Ru(0001) with a single adatom, reaction Ru* + 2 Hacac(g) → Ru(acac)2(g) + H2(g) at the added Ru atom (originally bonded to 3 Ru), 1.57 nm² cell by r2SCAN+rVV10 (remark: not checked against measurements) => overall energy of reaction per atom etched 0.56 eV
OH-terminated amorphous HfO2 (6.7 OH nm⁻²), reaction C4H12NSi* + H2O → C4H13NOSi + H* at a full inhibitor layer of bis(dimethylamino)dimethylsilane (bound by SiMe2(NMe2)2 + H* → SiC4H12N* + C2H7N; 1.7 per nm²), 1.19 nm² cell by rev-vdW-DF2//r2SCAN+rVV10 (remark: r2SCAN+rVV10 missed its lab check on layers' densities and losses; one patch of a glass that a learned potential made; the saddle covers only part of the step) => energy barrier with respect to the adsorbed state 1.47 eV, transition-state energy relative to the separated reactants 0.89 eV